First-principles data

Compound, System, Method, Remark, Result
"In and La co-doped wurtzite AlN (4.17% and 4.17% of cation sites, respectively)", "zero pressure, one Al44In2La2N48 SQS, single-domain state", r²SCAN+rVV10, not checked against measurements, "piezoelectric constant e33 1.47 C/m2; piezoelectric constant e31 -0.58 C/m2; piezoelectric constant e15 -0.41 C/m2; e31,f -1.03 C/m2"
reaction Ni(CH2CHCH2)(Cp)* → Ni(CH2CHCH2)* + (Cp)* on Ni/Si-terminated NiSi(111) precovered with 13.0 Si per nm², 1.16 nm² of surface per periodic cell, r²SCAN+rVV10//rev-vdW-DF2, this method puts whole depositions too far uphill, reaction energy at infinite separation of the adsorbed species -2.21 eV
gaseous HfH(vinyl)3, name: hydridotrivinylhafnium, ωB97X-D3(BJ), -, ZPE correction 3.524 eV
"initially bare Al(110), after adsorbing 4.4 Br per nm²", "removal of one surface atom as AlBr3(g), 0.90 nm² cell", RPBE//r²SCAN+rVV10, not checked against measurements; an upper bound, "E_rem, lowest value among the sites found, any ligands sourced from the surface 0.77 eV"
"single ruthenium adatom at a B step with a triangular microfacet on Ru(0001), with Zn in every third edge site", -, transition-state theory on r²SCAN+rVV10 with PBEsol's prefactor, this method missed its lab check on barriers; the program warned about an electronic state; functionals disagree on its spin; the slab's magnetism may be an artefact; the added element's arrangement is assumed, jump rate per path over the step edge to the lower terrace at 25 °C 0.16 s⁻¹; jump rate per path over the step edge to the lower terrace at 100 °C 73 s⁻¹; jump rate per path over the step edge to the lower terrace at 250 °C 79000 s⁻¹; jump rate per path over the step edge to the lower terrace at 400 °C 3.8e+06 s⁻¹
In-Ga-O in the amorphous phase (In:Ga at. ratio 3:1), "Ga atom (bonded to 4 O; 3.97 Å from the defect) at an O vacancy (charge 0; the missing O was bonded to 3 In and 1 Ga; nearest metals Ga at 1.6 Å, In at 1.9 Å, In at 2.4 Å, In at 2.5 Å and In at 3.7 Å)", HSE06 on r²SCAN geometries, such values missed their lab check; a learned potential made the glass, nuclear quadrupole coupling constant C_Q of ⁷¹Ga 30.0 MHz
EtCOOH adsorbed on bare RuO2(110), molecularly adsorbed at 0.85 per nm², vdW-DF2, "at best metastable, as a reacted form is lower in r2SCAN+rVV10", closest bonding distance of adsorbate O to surface Ru 2.15 angstrom
dissociative electron capture by gaseous MnOF to give MnF + O⁻, -, B2GP-PLYP-D3(BJ)//ωB97X-D3(BJ), not checked against measurements, thermodynamic threshold (T = 0 K) 2.41 eV